First-principles data

Q: What does HSE06 on r2SCAN+rVV10 geometries give for a free-standing (001) film of 4 cation layers cut from brookite (Pbca) TiO2 (indexed on a 9.2 × 5.4 × 5.1 Å cell, bare) (remark: not checked against measurements; these methods wrongly put other TiO2 phases below rutile)?
A: The energy relative to bulk rutile (P42/mnm) is 371.3 meV per cation and the bulk energy difference ΔE (parent crystal minus P42/mnm rutile) is -41.7 meV per cation.